Crystal & Case & Functional & Remark & Result \\
\hline
bare ZrN(100) surface & ordered monolayer of the carboxylic acid C7H6O2 (R-COOH → RCOO* + ½ H2, R = phenyl) & optB88-vdW on rev-vdW-DF2 geometries & this kind of calculation missed its lab check & grafting density giving the lowest per-molecule energy (of 3.18, 3.82 and 4.77) 4.77 molecules/nm² \\
bare TiN(100) surface & ordered monolayer of the alkyne C20H38 (R-C≡CH → RCC* + ½ H2, R = octadecyl) & r²SCAN+rVV10 on rev-vdW-DF2 geometries & this kind of calculation missed its lab check & grafting density giving the lowest per-molecule energy (of 3.2, 3.74 and 4.48) 3.20 molecules/nm² \\